Computed values

HSE06-D3(BJ)//r2SCAN+rVV10 run on clean (10-10) facet of wurtzite-phase ZnO, reaction InMe2* → InMe* + Me* (further dissociation; following InMe3 → InMe2* + Me*; the grafted In is bonded to two O of the surface), surface cell area 1.34 nm² (remark: not checked against measurements) finished: reaction energy = 0.87 eV, reaction energy (to the product, at the best site found) = 0.79 eV
rev-vdW-DF2 run on dissociation of adsorbed NH2N into adsorbed NHN and H on Pt(111) (remark: not checked against measurements) finished: reaction energy (each species adsorbed separately) = 0.05 eV